Calculated properties

With B3LYP-D4/C-PCM with no outer waters, we obtain for aqueous [Co(C4H5NO4)(H2O)3] (octahedral, quartet, ligand bound by 1 amine N and 2 carboxyl O; ligand, in any protonation state: L-aspartate) a bond distance from cobalt to the nearest carboxyl oxygen of the ligand of 2.068 Å, a maximum bond length d(Co–O) to the ligand's carboxyl oxygen of 2.087 Å, a Co–N_amine bond distance of 2.122 Å, a shortest Co–OH2 bond length of 2.148 Å and a greatest cobalt–oxygen bond length to an aqua ligand of 2.180 Å.